At the optB88-vdW level, the (0001) surface of La2Pd6P in R-3m (22.6 Å film) shows a density of states within about 0.2 eV of the Fermi energy of 0.509 states/eV per atom. According to HSE12, the (110) surface of Rh2Sn in Pnma (8.4 Å film) has a density of states within about 0.2 eV of the Fermi energy of 0.420 states/eV per atom. According to r²SCAN, the CFe2Sn2Y2 (010) surface in C2/m (4.1 Å thin film) has a density of states within about 0.2 eV of the Fermi energy of 0.647 states/eV per atom. At the vdW-DF-C09 level, the HfMoNiTi (110) surface in P4mm (6.7 Å thin film) shows a density of states within about 0.2 eV of the Fermi energy of 1.175 states/eV per atom.